First-principles data

* NiSeO4 (C2/c): r2SCAN+U highest spin moment in any atom-centred sphere 1.70 μ_B, mean spin-splitting energy over the uppermost 1 eV of the occupied bands 0.037 eV, avg. spin splitting (CBM to CBM + 1 eV) 0.010 eV, altermagnetic stabilisation energy, min E_other − min EAM -0.1 meV per magnetic atom